First-principles data

orthorhombic Mg5AlZn2 in Amm2 was studied in r2SCAN, where its volume equals 18.9 Å^3/atom. Ga3AsSb2 in Imm2 was studied in PBEsol, where its volume equals 26.6 Å^3/atom. monoclinic TiIrSi2 in P21/m was studied in PBE, where its volume equals 14.5 Å^3/atom. Within PET-OMat-S (machine-learned potential), cubic W4GaS8 in F-43m is found to have a volume of 18.2 Å^3/atom.